DFT results

At the optB86b-vdW level, a bilayer of H-WSTe (S-W-Te from the bottom) sliding from AbA BaB to AbA CbC stacking (sites lettered from the bottom, anions in capitals) (remark: not checked against measurements; rough, as the gap is nearly or fully closed) shows a change in the electrostatic potential discontinuity, top-side minus bottom-side vacuum of -65.5 mV and a magnitude of ΔP_2D/2 on switching (out-of-plane dipole per unit area) of 0.290 pC/m.